[ωB97M-V//PBE0-D3(BJ)] gas-phase reaction Cu(acac)(NCMe) → Cu(acac) + MeCN, NCMe: acetonitrile, acac: acetylacetonato (remark: this method missed its lab check): reaction free energy at 700 K and 1 bar = 11 kJ/mol
[ωB97M-V//PBE0-D3(BJ)] gas-phase reaction AlMeCl2(py) → AlMeCl2 + pyridine, py: pyridine (remark: this method missed its lab check): reaction free energy at 700 K and 1 bar = 21 kJ/mol
[ωB97M-V//PBE0-D3(BJ)] gas-phase reaction ReMe(CO)5 → ReMe(CO)4 + CO (remark: not checked against measurements): reaction free energy at 700 K and 1 bar = 38 kJ/mol